At the r2SCAN meta-GGA level, an O atom (neighbours Ga at 1.87 Å (which has 4 O), In at 2.14 Å (5 O), In at 2.20 Å (4 O); 3.39 Å from the defect) at an O vacancy holding one H (charge 0; as H on metal; the missing O was bonded to 1 In, 1 Ga and 1 Zn; nearest metals Zn at 1.7 Å, Ga at 1.9 Å, In at 2.8 Å, Ga at 3.2 Å and Zn at 3.7 Å) in amorphous InGaZnO4 of low density (4.75 g/cm³) (remark: not checked against measurements; a learned potential made the glass; it may ionize in a larger cell; this form is never the stable one in HSE06) shows a ¹⁷O Fermi contact term of -84.0 MHz, a smallest-magnitude ¹⁷O A-tensor principal component of -77.0 MHz, a ¹⁷O hyperfine coupling A_yy (intermediate-magnitude principal value) of -78.0 MHz and a ¹⁷O hyperfine principal value (largest in magnitude) of -97.0 MHz.